* TaTi2Nb3Pt2 (C2): DFT-PBEsol computed VBM–CBM gap 0.00 eV